tetragonal Ga2Co2LaB (P4/mmm, no. 123), +2.25% shear strain between [100] and [001] | PBEsol+DMFT | calculated energy gap: 0.00 eV